Simulation summary

the reaction Ir(C2H4)2(acac)* → Ir(C2H4)(acac)* + C2H4* on Ir(211) precovered with 4.4 Al per nm² (1.82 nm² cell, acac: acetylacetonate) was studied in rev-vdW-DF2 (remark: DFT didn't follow the whole path), where its Ir-C distance in the transition state (breaking bond) equals 2.96 Å, its magnitude of the transition state's imaginary frequency (rigid slab) equals 99 cm-1 and its net Bader charge on the adsorbate in the transition state equals -2.12 e.